{"compound": "C12H16Cl2AuN4O2", "space_group": "P-1, no. 2", "system": "at 8 GPa", "method": "r2SCAN+D3(BJ)", "longest Cl bond length in the first coordination shell [Å]": 2.489, "dilatation ΔV/V [%]": -22.41}
{"compound": "C2Cl16Si6", "space_group": "P-1, no. 2", "system": "at 1.5 GPa", "method": "r2SCAN+D3(BJ)", "longest Cl bond length in the first coordination shell [Å]": 2.028, "dilatation ΔV/V [%]": -8.931}
{"compound": "C18H18Cl2N2O2", "space_group": "P-1, no. 2", "system": "under biaxial strain of -3% in the (010) plane", "method": "r2SCAN+D3(BJ)", "longest Cl bond length in the first coordination shell [Å]": 1.741, "strain perpendicular to the (010) plane [%]": 2.731}
{"compound": "YBrClI", "space_group": "P-1", "system": "-1% uniaxial strain along [010]", "method": "r2SCAN+D3(BJ)", "longest Cl bond length in the first coordination shell [Å]": 3.466, "strain averaged over the two transverse directions [%]": 0.568}
{"compound": "VClBr3", "space_group": "Pmn2_1, no. 31", "system": "at 1 GPa", "method": "r2SCAN+D3(BJ)", "longest Cl bond length in the first coordination shell [Å]": 2.135, "dilatation ΔV/V [%]": -8.394}
{"compound": "CCl3F3Si", "space_group": "C2/m", "system": "+2.4% uniaxial strain along [100]", "method": "HSE06+D3", "longest Cl bond length in the first coordination shell [Å]": 2.009}
{"compound": "C14H18Au2Cl4N2", "space_group": "C2/m, no. 12", "system": "under biaxial strain of +0.75% in the (001) plane", "method": "HSE06+D3", "longest Cl bond length in the first coordination shell [Å]": 2.718, "strain perpendicular to the (001) plane [%]": -0.496}
{"compound": "Cs4Ca2Cl4IBr3", "space_group": "Amm2", "system": "+1% uniaxial strain along [010]", "method": "HSE06", "longest Cl bond length in the first coordination shell [Å]": 2.743, "strain averaged over the two transverse directions [%]": -0.260}
{"compound": "C6Al2Cl10N2S4", "space_group": "P-1, no. 2", "system": "at 1 GPa", "method": "HSE06+D3", "longest Cl bond length in the first coordination shell [Å]": 2.167, "dilatation ΔV/V [%]": -8.325}
{"compound": "PtSCl2", "space_group": "P-1", "system": "-1.2% biaxial strain in the (100) plane", "method": "r2SCAN+rVV10", "longest Cl bond length in the first coordination shell [Å]": 2.385, "strain perpendicular to the (100) plane [%]": 1.650}
{"compound": "C6Cl2N2S4", "space_group": "P2_1/c, no. 14", "system": "at 6 GPa", "method": "r2SCAN+D3(BJ)", "longest Cl bond length in the first coordination shell [Å]": 1.697, "dilatation ΔV/V [%]": -18.59}
{"compound": "Sn2H2Cl4", "space_group": "P2_1/c, no. 14", "system": "under biaxial strain of +2% in the (001) plane", "method": "r2SCAN+rVV10", "longest Cl bond length in the first coordination shell [Å]": 2.357}
{"compound": "C18H16Cl2N4Pd", "space_group": "P-1, no. 2", "method": "HSE06+D3", "longest Cl bond length in the first coordination shell [Å]": 2.300}
{"compound": "CH2ClI", "space_group": "Pna2_1, no. 33", "method": "r2SCAN+D3(BJ)", "longest Cl bond length in the first coordination shell [Å]": 1.771}
{"compound": "C4H8Cl2N8Zn", "space_group": "P2_1/c, no. 14", "system": "at 3 GPa", "method": "r2SCAN+D3(BJ)", "longest Cl bond length in the first coordination shell [Å]": 2.491, "dilatation ΔV/V [%]": -12.78}